First-principles data

With r2SCAN+U, we obtain for rhombohedral Sr3CoInO6 (space group R-3c, no. 167) a hole mass (in the ab plane) of 6.2 m_e and a hole mass (along c) of 2.1 m_e.